Calculated properties

At the optB86b-vdW level, a P-for-O substitution (3-fold site) in m-HfO2 (1 in 16) (remark: doubtful: it includes the strain energy of another functional's geometry) shows a substitutional energy of 8.31 eV.